According to DFT-r2SCAN, Bi(N₃)₃ [P1̄, #2] has a G of 12 GPa and a modulus of elasticity in tension of 30 GPa.

According to DFT-r2SCAN, Ti₇Nb₈C₁₆Bi [P1̄, #2] has a G of 186 GPa and a modulus of elasticity in tension of 452 GPa.

At the r²SCAN+rVV10 level, Ba3In2 [C2/c] shows a G of 10 GPa and a modulus of elasticity in tension of 26 GPa.

According to DFT-r2SCAN, Zn₃WO₆ [R3, #146] has a G of 47 GPa and a modulus of elasticity in tension of 128 GPa.

According to DFT-r2SCAN, Lu₇Pd₂Te₂ [Imm2, #44] has a G of 34 GPa and a modulus of elasticity in tension of 87 GPa.

At the DFT-r2SCAN level, Sr₃NiPtO₆ [R3̄c, #167] shows a G of 63 GPa and a modulus of elasticity in tension of 162 GPa.

At the DFT-r2SCAN level, SnGe₃ [P4̄m2, #115] shows a G of 43 GPa and a modulus of elasticity in tension of 104 GPa.

According to r²SCAN+rVV10, LaPd₃Se₄ [Pm3̄n, #223] has a G of 28 GPa and a modulus of elasticity in tension of 76 GPa.

According to DFT-r2SCAN, orthopyroxene ZnSiO₃ has a G of 52 GPa and a modulus of elasticity in tension of 123 GPa.

At the DFT-r2SCAN level, AuGeTe [Pmn2₁, #31] shows a G of 12 GPa and a modulus of elasticity in tension of 32 GPa.

According to DFT-r2SCAN, ScNi₂Ge₃ [I4/mmm, #139] has a G of 33 GPa and a modulus of elasticity in tension of 88 GPa.

According to DFT-r2SCAN, Dy₃Ni₄Sn₄ [Immm, #71] has a G of 50 GPa and a modulus of elasticity in tension of 129 GPa.

At the DFT-r2SCAN level, ZnTeO4 [P2/c] shows a G of 67 GPa and a modulus of elasticity in tension of 175 GPa.

At the DFT-r2SCAN level, Mg₃(PO₄)₂ [R3̄m, #166] shows a G of 89 GPa and a modulus of elasticity in tension of 222 GPa.

According to r²SCAN+rVV10, HfZr₃BN₃ [Pm3̄m, #221] has a G of 166 GPa and a modulus of elasticity in tension of 405 GPa.

According to r²SCAN+rVV10, Y₃Bi₂Te [Immm, #71] has a G of 38 GPa and a modulus of elasticity in tension of 94 GPa.

At the r²SCAN+rVV10 level, Bi16Ge16RuTe47 [P1] shows a G of 12 GPa and a modulus of elasticity in tension of 30 GPa.

According to DFT-r2SCAN, Nd2InTe [Cmcm] has a G of 32 GPa and a modulus of elasticity in tension of 82 GPa.

At the DFT-PBEsol level, Ba₂PtSb₂ [C2/m, #12] shows a G of 22 GPa and a modulus of elasticity in tension of 56 GPa.

At the DFT-r2SCAN level, Y₁₆MnW₇O₄₈ [P1, #1] shows a G of 65 GPa and a modulus of elasticity in tension of 169 GPa.

According to DFT-r2SCAN, Na2Mg3Br8 [R-3m] has a G of 10 GPa and a modulus of elasticity in tension of 26 GPa.

According to DFT-r2SCAN, RuRh₁₆Pt₇ [Cm, #8] has a G of 143 GPa and a modulus of elasticity in tension of 368 GPa.

According to DFT-PBEsol, Sc₃RhO [Cmcm, #63] has a G of 46 GPa and a modulus of elasticity in tension of 122 GPa.

At the DFT-r2SCAN level, C15b CaMgNi₄ shows a G of 56 GPa and a modulus of elasticity in tension of 144 GPa.